Calculations on Co incorporated on the Al sublattice ($\mathrm{Co_{Al}}$) in ordered Ga$_{0.25}$Al$_{0.75}$P (space group P$\bar{4}$3m) (ordered phase of the alloy) with DD-RSH-CAM (remark: this charge state isn't settled) yield a distance between Co and its nearest neighbor P in the +1 charge state of 2.40 Å, a Co off-site displacement, q = +1 of 0.00 Å, a distance between Co and its nearest neighbor P in the 0 charge state of 2.40 Å, a Co off-site displacement, q = 0 of 0.01 Å, a distance between Co and its nearest neighbor P in the -1 charge state of 2.40 Å and a Co off-site displacement, q = -1 of 0.00 Å.